* BiRbH₂F₈ (P-1, triclinic): r2SCAN+rVV10 shifted to the HSE06 gap direct absorption onset at α = 1 μm⁻¹ 5.18 eV, theoretical energy difference ΔE (absorption onset minus band gap) 0.04 eV, direct absorption onset at α = 10 μm⁻¹ 5.75 eV, α at 589 nm (direct transitions only) 0.00 per μm, η_max of an ideal 0.5 μm thick solar cell (direct transitions only) 0.0 %
* LaPtGa2 (Cmcm): r²SCAN real part of the dielectric function at 633 nm -1.0, imaginary part of the dielectric function at 633 nm 12
* RhCo₃ (P6₃/mmc, hexagonal): r²SCAN ρλ along the worst axis 10.9 ×10⁻¹⁶ Ω m², degree of spin polarization of the current 34 %
* ZnBa₂F₈ (C2/m, monoclinic): r2SCAN shifted to the HSE06 gap refractive index n along [010] at λ = 589 nm 1.67, refractive index at 33° from [001] at a wavelength of 589 nm 2.95, n(589 nm) at 13° from the a axis 4.68
* Fe(SCN)2 (C2/m): r2SCAN+rVV10 bulk elastic modulus 26 GPa
* Y2FeAgC (P4/mmm): r²SCAN electric field gradient (EFG) Vzz at carbon nuclei -2.06 ×10²¹ V/m², asymmetry parameter η of the C EFG tensor 0.00
* Rb4AgAuSb2 (C2/m): r2SCAN+rVV10 formation energy relative to the convex hull 0.0 meV per atom, cohesive energy of the solid 2.51 eV atom⁻¹, density ρ 5.06 g/cm^3, formation enthalpy with spin-orbit coupling -0.518 eV atom⁻¹
* ordered Sr₂Mg₀.₅Zn₀.₅ (P4/mmm, tetragonal): r²SCAN orbital-resolved DOS at EF for Sr 4d (eV⁻¹ per Sr atom) 1.03, orbital-resolved DOS at EF for Zn 3d (eV⁻¹ per Zn atom) 0.006
* Al₅Bi₃O₁₂ (Ia-3d, cubic): r²SCAN DOS effective mass md* of the conduction band 3.7 m_0, conduction band effective density of states Nc at 300 K 1.8e+20 cm⁻³, CB1–CB2 separation 0.00 eV, hole mass 1.4 m_0, density of states effective mass of holes 2.2 m_0, valence band effective density of states Nv at 300 K 8e+19 cm⁻³
* CaBi2Te4 (R-3m): r2SCAN+rVV10 bulk modulus of elasticity 29.4 GPa
* Ta₂CrO₆ (P2₁/c, monoclinic): r2SCAN+U C44 83.8 GPa, C55 83.4 GPa, C66 136 GPa, C15 -12.7 GPa, C25 -5.6 GPa, C35 -24.0 GPa
* Sr3LaMnCrO8 (Amm2): r2SCAN+U bulk elastic modulus 147 GPa
* Ga₂HgRbI₈ (P-3, trigonal): r2SCAN+rVV10 DOS effective mass md* of the conduction band 0.45 m_0, conduction band effective density of states Nc at 300 K 7.5e+18 cm⁻³, energy distance to the next-lowest conduction band with the same spin orientation 1.53 eV, hole mass 3.3 m_0, density of states effective mass of holes 7.0 m_0, valence band effective density of states Nv at 300 K 4.6e+20 cm⁻³
* Cs3GaAs2 (P21/c): r2SCAN + spin-orbit coupling r2SCAN band gap with spin-orbit coupling 1.22 eV
* MgZr3N (Pm-3m): r²SCAN Fermi-level density of states 0.46 per eV per atom
* Al₄EuPr₃O₁₂ (C2, monoclinic): r²SCAN electron effective mass 11.00 m_0
* Pd₃TiLa₂As₄ (P-4m2, tetragonal): r²SCAN formation enthalpy -1.03 eV atom⁻¹
* Sr(AsF6)F (P-1): r²SCAN DOS effective mass md* of the conduction band 1.0 m_0, conduction band effective density of states Nc at 300 K 2.5e+19 cm⁻³, CB1–CB2 separation 0.72 eV, hole mass 3.2 m_0, density of states effective mass of holes 11 m_0, valence band effective density of states Nv at 300 K 8.7e+20 cm⁻³
* V₂AgO₆ (C2/c, monoclinic): r²SCAN hole effective mass along a direction 20° from [101] 2.0 m_0, hole effective mass along the b axis 5.4 m_0, hole effective mass along a direction 17° from [10−1] 8.2 m_0
* In₂Ni₄ZrHf (P-6m2, hexagonal): r²SCAN average Bader volume of Hf 14.2 Å^3, average Bader volume of Zr 14.2 Å^3, average Bader volume of Ni 15.3 Å^3, average Bader volume of In 18.2 Å^3
* YRb₄I₇ (C2/m, monoclinic): r2SCAN+rVV10 average QTAIM charge of Rb 0.84 e, average QTAIM charge of Y 1.97 e, average QTAIM charge of I -0.76 e
* Ga₂CuPdSc₄ (R-3m, rhombohedral): r²SCAN imaginary part of the interband dielectric function at 0.5 eV 71, imaginary part of the interband dielectric function at 0.75 eV 23, imaginary part of the interband dielectric function at 1 eV 12, imaginary part of the interband dielectric function at 1.25 eV 12, imaginary part of the interband dielectric function at 1.5 eV 13, imaginary part of the interband dielectric function at 2 eV 13
* cubic Laves phase Mg₂Pr: r²SCAN imaginary part of the interband dielectric function at 3 eV 11, imaginary part of the interband dielectric function at 5 eV 4.5
* Pt₈Pd₂Co (C2/m, monoclinic): r²SCAN ρλ along the worst axis 10.2 ×10⁻¹⁶ Ω m², degree of spin polarization of the current -1 %
* Ga₂Rh₃Nb (P4/mmm, tetragonal): r²SCAN shortest Rh–Ga bond length 2.56 angstrom, shortest Nb–Rh bond length 2.81 angstrom
* Rh₃CrS₄ (P-43m, cubic): r²SCAN real part of the dielectric function at 633 nm 10, imaginary part of the dielectric function at 633 nm 20
* AlGa₂Au₄Sr (R-3m, rhombohedral): r²SCAN formation enthalpy -0.45 eV atom⁻¹
* Al₂InMg₈ (Imm2, orthorhombic): r²SCAN spectral width of the indefinite-permittivity range 0.00 eV, mean imaginary part of the interband dielectric function from 800 to 2500 nm 52
* UK₂AsS₅ (Cmc2₁, orthorhombic): r2SCAN+rVV10 theoretical band gap Eg 0.82 eV
* V₂K₄O₅S₂ (C2/m, monoclinic): r²SCAN electron effective mass 2.30 m_0
* TaScMg₂N₄ (P2/m, monoclinic): r²SCAN electric field gradient (EFG) Vzz at scandium nuclei 1.12 ×10²¹ V/m², asymmetry parameter η of the Sc EFG tensor 0.18, size of the Sc NMR quadrupolar coupling CQ 5.95 MHz, highest nuclear quadrupole resonance frequency of scandium 1.27 MHz, electric field gradient (EFG) Vzz at tantalum nuclei -18.8 ×10²¹ V/m², asymmetry parameter η of the Ta EFG tensor 0.17
* Sc5SiSe4 (I4/m): r²SCAN (remark: metallic, and in good metals electrons carry most of the heat) electronic contribution to the thermal conductivity at 300 K (Wiedemann–Franz law) 26 W m⁻¹ K⁻¹, bulk-to-shear modulus ratio 1.62, longitudinal sound velocity vL 5.75 km/s, transverse speed of sound 3.35 km/s, Debye velocity 3.71 km/s, ΘD 404 K, κ_min 0.92 W m⁻¹ K⁻¹